First-principles data

| compound | symmetry | theory | result |
|---|---|---|---|
| SrPt2GeAl | I-4m2 | HSE03 | elastic stiffness coefficient c33 129.9 GPa; elastic stiffness coefficient c44 38.83 GPa; polycrystalline Poisson's ratio ν (Hill average) 0.368; isotropic aggregate V_P 3.720 km s⁻¹; speed of sound (shear waves, polycrystal) 1.701 km s⁻¹; θ_D from elastic constants 210.1 K |
| ordered ZnS0.625Te0.375 | P3m1, no. 156 | GGA-PBEsol | elastic stiffness coefficient c33 126.1 GPa; elastic stiffness coefficient c44 22.99 GPa; polycrystalline Poisson's ratio ν (Hill average) 0.306; isotropic aggregate V_P 4.529 km s⁻¹; speed of sound (shear waves, polycrystal) 2.393 km s⁻¹; θ_D from elastic constants 282.9 K |
| Pt3Ag2Cu | P-3m1 | HSE | elastic stiffness coefficient c33 273.5 GPa; elastic stiffness coefficient c44 38.26 GPa; polycrystalline Poisson's ratio ν (Hill average) 0.344; isotropic aggregate V_P 4.120 km s⁻¹; speed of sound (shear waves, polycrystal) 2.010 km s⁻¹; θ_D from elastic constants 271.1 K |
| Ca2Ir3Si (calcium iridium silicide) | R-3m, no. 166 | HSE | elastic stiffness coefficient c33 257.8 GPa; elastic stiffness coefficient c44 45.16 GPa; polycrystalline Poisson's ratio ν (Hill average) 0.316; isotropic aggregate V_P 4.749 km s⁻¹; speed of sound (shear waves, polycrystal) 2.464 km s⁻¹; θ_D from elastic constants 318.6 K |
| CaBi2SnO6 (calcium bismuth tin oxide) | R3, no. 146 | GGA-PBEsol | elastic stiffness coefficient c33 110.4 GPa; elastic stiffness coefficient c44 39.24 GPa; polycrystalline Poisson's ratio ν (Hill average) 0.340; isotropic aggregate V_P 4.240 km s⁻¹; speed of sound (shear waves, polycrystal) 2.087 km s⁻¹; θ_D from elastic constants 285.2 K |
| YAg2GaS4 (yttrium silver gallium sulfide) | I-4, no. 82 | GGA-PBEsol | elastic stiffness coefficient c33 87.28 GPa; elastic stiffness coefficient c44 11.48 GPa; polycrystalline Poisson's ratio ν (Hill average) 0.421; isotropic aggregate V_P 4.189 km s⁻¹; speed of sound (shear waves, polycrystal) 1.546 km s⁻¹; θ_D from elastic constants 183.2 K |
| CuIrS2 (copper iridium sulfide) | R-3m, no. 166 | GGA-PBEsol | elastic stiffness coefficient c33 302.4 GPa; elastic stiffness coefficient c44 12.54 GPa; polycrystalline Poisson's ratio ν (Hill average) 0.385; isotropic aggregate V_P 4.816 km s⁻¹; speed of sound (shear waves, polycrystal) 2.081 km s⁻¹; θ_D from elastic constants 266.4 K |
| ordered Ba2Mg0.5Zn0.5 | P4/mmm, no. 123 | GGA-PBEsol | elastic stiffness coefficient c33 22.43 GPa; elastic stiffness coefficient c44 11.11 GPa; polycrystalline Poisson's ratio ν (Hill average) 0.203; isotropic aggregate V_P 2.609 km s⁻¹; speed of sound (shear waves, polycrystal) 1.593 km s⁻¹; θ_D from elastic constants 149.4 K |
| BaLaCu2Ge2 (barium lanthanum copper germanide) | P4mm, no. 99 | GGA-PBEsol | elastic stiffness coefficient c33 49.09 GPa; elastic stiffness coefficient c44 18.55 GPa; ħω_p (directional average) 2.785 eV; intraband plasma frequency ω_p (E ∥ ab) 3.322 eV; bare c-axis plasma frequency ω_p,c 1.097 eV; direction-averaged ρλ 27.68 10⁻¹⁶ Ω m² |
| Ta3Nb4 intermetallic | I4/mmm, no. 139 | GGA-PBEsol | elastic stiffness coefficient c33 279.5 GPa; elastic stiffness coefficient c44 43.03 GPa; polycrystalline Poisson's ratio ν (Hill average) 0.378; isotropic aggregate V_P 4.608 km s⁻¹; speed of sound (shear waves, polycrystal) 2.042 km s⁻¹; θ_D from elastic constants 263.8 K |
| Y2HfO3 (yttrium hafnium oxide) | I4/mmm, no. 139 | GGA-PBEsol | elastic stiffness coefficient c33 317.6 GPa; elastic stiffness coefficient c44 27.43 GPa; ħω_p (directional average) 7.268 eV; intraband plasma frequency ω_p (E ∥ ab) 7.841 eV; bare c-axis plasma frequency ω_p,c 5.958 eV; direction-averaged ρλ 7.604 10⁻¹⁶ Ω m² |
| C1 N2 Nb6 | P-31m, no. 162 | GGA-PBEsol | elastic stiffness coefficient c33 443.2 GPa; elastic stiffness coefficient c44 141.1 GPa; max. Γ phonon freq. (computed cell) 662.0 1/cm; ΔE_mix vs. P-31m Nb2N and P-31m Nb2C -8.626 meV atom⁻¹; polycrystalline Poisson's ratio ν (Hill average) 0.296; isotropic aggregate V_P 7.316 km s⁻¹ |
| Ba2CaS3 | P-3m1 | GGA-PBEsol | elastic stiffness coefficient c33 82.93 GPa; elastic stiffness coefficient c44 38.36 GPa; polycrystalline Poisson's ratio ν (Hill average) 0.261; isotropic aggregate V_P 4.703 km s⁻¹; speed of sound (shear waves, polycrystal) 2.673 km s⁻¹; θ_D from elastic constants 289.9 K |
| C2 Si2 Ta1 V3 | P3m1, no. 156 | GGA-PBEsol | elastic stiffness coefficient c33 332.1 GPa; elastic stiffness coefficient c44 196.9 GPa; polycrystalline Poisson's ratio ν (Hill average) 0.274; isotropic aggregate V_P 7.147 km s⁻¹; speed of sound (shear waves, polycrystal) 3.990 km s⁻¹; θ_D from elastic constants 582.9 K |
| Ca3MoO6 (calcium molybdenum oxide) | R3, no. 146 | GGA-PBEsol | elastic stiffness coefficient c33 137.3 GPa; elastic stiffness coefficient c44 53.47 GPa; polycrystalline Poisson's ratio ν (Hill average) 0.297; isotropic aggregate V_P 6.818 km s⁻¹; speed of sound (shear waves, polycrystal) 3.660 km s⁻¹; θ_D from elastic constants 516.3 K |
| Mg3BN3 (magnesium boron nitride) | P4/mmm, no. 123 | GGA-PBEsol | elastic stiffness coefficient c33 271.3 GPa; elastic stiffness coefficient c44 21.05 GPa; polycrystalline Poisson's ratio ν (Hill average) 0.313; isotropic aggregate V_P 8.231 km s⁻¹; speed of sound (shear waves, polycrystal) 4.297 km s⁻¹; θ_D from elastic constants 650.6 K |
| TlInBr3 (thallium indium bromide) | R3, no. 146 | GGA-PBEsol | elastic stiffness coefficient c33 16.44 GPa; elastic stiffness coefficient c44 8.14 GPa; max. Γ phonon freq. (computed cell) 154.7 1/cm; polycrystalline Poisson's ratio ν (Hill average) 0.384; isotropic aggregate V_P 2.090 km s⁻¹; speed of sound (shear waves, polycrystal) 0.907 km s⁻¹ |
| F5 K2 P1 | I4mm, no. 107 | GGA-PBEsol | elastic stiffness coefficient c33 34.64 GPa; elastic stiffness coefficient c44 8.31 GPa; polycrystalline Poisson's ratio ν (Hill average) 0.300; isotropic aggregate V_P 3.532 km s⁻¹; speed of sound (shear waves, polycrystal) 1.887 km s⁻¹; θ_D from elastic constants 246.7 K |
| LaYZn2In2 | P-3m1 | r²SCAN | elastic stiffness coefficient c33 83.76 GPa; elastic stiffness coefficient c44 50.03 GPa; ħω_p (directional average) 3.373 eV; intraband plasma frequency ω_p (E ∥ ab) 3.860 eV; bare c-axis plasma frequency ω_p,c 2.081 eV; direction-averaged ρλ 21.42 10⁻¹⁶ Ω m² |
| ordered Hf0.5Ti1.5Pd | P4mm, no. 99 | GGA-PBEsol | elastic stiffness coefficient c33 179.6 GPa; elastic stiffness coefficient c44 85.76 GPa; ħω_p (directional average) 4.201 eV; intraband plasma frequency ω_p (E ∥ ab) 4.507 eV; bare c-axis plasma frequency ω_p,c 3.508 eV; direction-averaged ρλ 12.16 10⁻¹⁶ Ω m² |
| C3 N3 Ta2 Ti4 | P3m1, no. 156 | GGA-PBEsol | elastic stiffness coefficient c33 602.7 GPa; elastic stiffness coefficient c44 112.7 GPa; polycrystalline Poisson's ratio ν (Hill average) 0.265; isotropic aggregate V_P 7.659 km s⁻¹; speed of sound (shear waves, polycrystal) 4.332 km s⁻¹; θ_D from elastic constants 665.3 K |
| Cr4Mg | I4/m | GGA-PBEsol | elastic stiffness coefficient c33 368.9 GPa; elastic stiffness coefficient c44 38.89 GPa; polycrystalline Poisson's ratio ν (Hill average) 0.365; isotropic aggregate V_P 6.477 km s⁻¹; speed of sound (shear waves, polycrystal) 2.984 km s⁻¹; θ_D from elastic constants 433.9 K |
| TlCdRhF6 (thallium cadmium rhodium fluoride) | P312, no. 149 | GGA-PBEsol | elastic stiffness coefficient c33 31.56 GPa; elastic stiffness coefficient c44 12.28 GPa; polycrystalline Poisson's ratio ν (Hill average) 0.355; isotropic aggregate V_P 2.959 km s⁻¹; speed of sound (shear waves, polycrystal) 1.404 km s⁻¹; θ_D from elastic constants 179.8 K |
| BaAs (barium arsenide) | P-6m2, no. 187 | GGA-PBEsol | elastic stiffness coefficient c33 52.30 GPa; elastic stiffness coefficient c44 17.26 GPa; polycrystalline Poisson's ratio ν (Hill average) 0.295; isotropic aggregate V_P 3.381 km s⁻¹; speed of sound (shear waves, polycrystal) 1.824 km s⁻¹; θ_D from elastic constants 185.2 K |
| MgCu2Al3 intermetallic | P4/mmm, no. 123 | GGA-PBEsol | elastic stiffness coefficient c33 151.9 GPa; elastic stiffness coefficient c44 46.15 GPa; ħω_p (directional average) 7.613 eV; intraband plasma frequency ω_p (E ∥ ab) 7.950 eV; bare c-axis plasma frequency ω_p,c 6.890 eV; direction-averaged ρλ 9.279 10⁻¹⁶ Ω m² |
| Ta3AlB8 (tantalum aluminum boride) | P6/mmm, no. 191 | GGA-PBEsol | elastic stiffness coefficient c33 404.7 GPa; elastic stiffness coefficient c44 114.7 GPa; polycrystalline Poisson's ratio ν (Hill average) 0.238; isotropic aggregate V_P 6.910 km s⁻¹; speed of sound (shear waves, polycrystal) 4.052 km s⁻¹; θ_D from elastic constants 644.0 K |
| Mg3Sc4Rh intermetallic | P4/mmm, no. 123 | GGA-PBEsol | elastic stiffness coefficient c33 52.72 GPa; elastic stiffness coefficient c44 52.77 GPa; maximum site-projected spin moment 0.058 μB; polycrystalline Poisson's ratio ν (Hill average) 0.329; isotropic aggregate V_P 4.967 km s⁻¹; speed of sound (shear waves, polycrystal) 2.510 km s⁻¹ |
| HfAuAl intermetallic | P6_3/mmc, no. 194 | HSE12 | elastic stiffness coefficient c33 183.7 GPa; elastic stiffness coefficient c44 90.20 GPa; polycrystalline Poisson's ratio ν (Hill average) 0.267; isotropic aggregate V_P 4.516 km s⁻¹; speed of sound (shear waves, polycrystal) 2.546 km s⁻¹; θ_D from elastic constants 321.7 K |
| SrLuSb (strontium lutetium antimonide) | I4/mmm, no. 139 | GGA-PBEsol | elastic stiffness coefficient c33 92.05 GPa; elastic stiffness coefficient c44 22.77 GPa; polycrystalline Poisson's ratio ν (Hill average) 0.257; isotropic aggregate V_P 3.409 km s⁻¹; speed of sound (shear waves, polycrystal) 1.949 km s⁻¹; θ_D from elastic constants 205.7 K |
| TiSnTaS6 (titanium tin tantalum sulfide) | P3m1, no. 156 | rVV10 | elastic stiffness coefficient c33 44.72 GPa; elastic stiffness coefficient c44 10.96 GPa; polycrystalline Poisson's ratio ν (Hill average) 0.251 |
| HfZrAg intermetallic | P4/nmm, no. 129 | GGA-PBEsol | elastic stiffness coefficient c33 124.3 GPa; elastic stiffness coefficient c44 75.67 GPa; polycrystalline Poisson's ratio ν (Hill average) 0.324; isotropic aggregate V_P 4.042 km s⁻¹; speed of sound (shear waves, polycrystal) 2.065 km s⁻¹; θ_D from elastic constants 253.6 K |
| Ag2 Al1 B1 Se4 | I-4, no. 82 | GGA-PBEsol | elastic stiffness coefficient c33 84.97 GPa; elastic stiffness coefficient c44 15.12 GPa; polycrystalline Poisson's ratio ν (Hill average) 0.386; isotropic aggregate V_P 4.157 km s⁻¹; speed of sound (shear waves, polycrystal) 1.792 km s⁻¹; θ_D from elastic constants 217.4 K |